DFT results

monoclinic HfO2 [No. 14], defect pair of W incorporated on the Hf sublattice and Lu incorporated on the Hf sublattice, charge -1, spin 1, about C1 symmetry, nucleus: Hf with 7 O at 2.00 to 2.28 Å, 3.39 Å from the atom with the most spin / HSE06 (remark: hardly checked against measurements for such a metal; the isotropic part lacks core polarization) / isotropic component of the ¹⁷⁷Hf hyperfine tensor 4.15 MHz / dipolar ¹⁷⁷Hf hyperfine coupling constant T (A∥ = a_iso + 2T) 0.40 MHz
ordered Hf0.5Zr0.5O2 [No. 7], defect pair of the H interstitial and Al incorporated on the Hf sublattice, polar orthorhombic phase, Hf and Zr in alternate (001) planes, charge -1, spin 1/2, about C1 symmetry, nucleus: Hf with 7 O at 2.06 to 2.34 Å, 3.28 Å from the atom with the most spin / HSE06 (remark: hardly checked against measurements for such a metal; this charge is never the stable one; the isotropic part lacks core polarization) / isotropic component of the ¹⁷⁷Hf hyperfine tensor -13.1 MHz / dipolar ¹⁷⁷Hf hyperfine coupling constant T (A∥ = a_iso + 2T) 1.87 MHz